We ran rev-vdW-DF2 on AlH2(acac) adsorbed on Al/Rh-terminated RhAl(110) (acac: acetylacetonate) (remark: this method missed its lab check on binding energies) and found that its ΔG of adsorption at 200 °C and a pressure of 10 Pa, harmonic adsorbate model is -1.83 eV, its ΔG of adsorption at 300 °C and a pressure of 10 Pa, harmonic adsorbate model is -1.55 eV and its ΔG of adsorption at 400 °C and a pressure of 10 Pa, harmonic adsorbate model is -1.28 eV. When Pt diffusion via vacancies in ruthenium aluminide (#221) (substituting for Ru, as a complex with a vacant Ru site) is calculated with optB86b-vdW on r2SCAN geometries (remark: not checked against measurements), the vacancy–solute binding energy, positive for attraction is 0.12 eV. When the band of the Ge-H stretch of GeH bonded to Ge and two Si (one mode per cell) at the reacting site after the step SbH3(g) → SbH2* + H* (at the two atoms of one dimer (bare Ge and bare Ge)) on Si(001)-(2×1) slab with the remaining surface sites passivated by hydrogen (cell area 2.4 nm²) is calculated with r2SCAN+rVV10 (remark: the product may have lower forms), the harmonic normal-mode frequency is 2061 cm-1, the anharmonic vibrational frequency in the Morse approximation is 1979 cm-1 and the harmonic wavenumber after deuteration (H → D) is 1467 cm-1. When a perovskite cell of 8 CaTiO3 units with 1 of its titanium atoms replaced by silicon (P-1, stress-free, axes apc ≤ bpc ≤ cpc) is calculated with DFT-PBEsol (remark: the same calculation in PBEsol on the r2SCAN+rVV10 structure missed its lab check), the a-axis high-frequency permittivity ε∞ is 6.00, the ion-clamped dielectric constant along b is 5.99 and the optical dielectric constant along the c axis is 6.00.